| crystal | symmetry | theory | remark | ΔHf [eV/atom] |
|---|---|---|---|---|
| TlSbF6 | R-3 | LDA | doubtful: it includes the strain energy of another functional's geometry | -2.35 |
| GaScIn2N4 | Cm | GGA-PBEsol | - | -0.41 |